Simulation summary

compound & system & functional & remark & result \\
\hline
gaseous BEt3 & name: triethylborane & r2SCAN-D4//ωB97X-D3(BJ) & - & first adiabatic ionization energy 8.73 eV \\
gaseous NHMe & name: methylaminyl radical & ωB97M-V//ωB97X-D3(BJ) & not checked against measurements & adiabatic ionization energy (AIE) including structural rearrangement of the cation 5.94 eV; vertical electron affinity (VEA) 0.25 eV; VDE (anion) 0.43 eV \\
gaseous GeCl2(OtBu) & name: (tert-butoxo)dichlorogermanium & B2GP-PLYP-D3(BJ)//ωB97X-D3(BJ) & not checked against measurements; the ion is at best metastable & first adiabatic ionization energy 7.63 eV \\
gaseous CH3C(CH2)CHCH & - & ωB97M-V//ωB97X-D3(BJ) & not checked against measurements & adiabatic ionization energy (AIE) including structural rearrangement of the cation 6.72 eV \\
gaseous VMe & name: methylvanadium & PBE0-D3(BJ)//ωB97X-D3(BJ) & not checked against measurements; a structure keeps a stray imaginary mode & first adiabatic ionization energy 6.83 eV \\
gaseous SiH3(CF3) & name: (trifluoromethyl)silane & CCSD(T)//ωB97X-D3(BJ) & not checked against measurements; the ion is at best metastable & first adiabatic ionization energy 10.96 eV; VDE (anion) 1.31 eV \\
gaseous P2H4 & name: diphosphane & PBE0-D3(BJ)//ωB97X-D3(BJ) & not checked against measurements & first adiabatic ionization energy 8.63 eV \\
gaseous Pt(CO) & name: carbonylplatinum & r2SCAN-D4//ωB97X-D3(BJ) & - & first adiabatic ionization energy 9.45 eV \\
gaseous Zn(CH2SiMe3)Cl & name: chloro(trimethylsilylmethyl)zinc & PBE0-D3(BJ)//ωB97X-D3(BJ) & not checked against measurements & first adiabatic ionization energy 8.97 eV; EA_ad 0.41 eV; VDE (anion) 1.43 eV \\
gaseous VCl3(NMe2) & name: trichloro(dimethylamido)vanadium & r2SCAN-D4//ωB97X-D3(BJ) & not checked against measurements; the double hybrid and the other functionals disagree & first adiabatic ionization energy 7.94 eV \\
gaseous CoF4 & name: cobalt tetrafluoride & B2GP-PLYP-D3(BJ)//ωB97X-D3(BJ) & not checked against measurements; the double hybrid and the other functionals disagree; a ground state's spin is unsure & first adiabatic ionization energy 15.19 eV \\
gaseous ZrCl2Br2 & name: dibromodichlorozirconium & CCSD(T)//ωB97X-D3(BJ) & not checked against measurements & first adiabatic ionization energy 10.56 eV; vertical electron affinity (VEA) 1.15 eV; EA_ad 1.68 eV; VDE (anion) 2.16 eV \\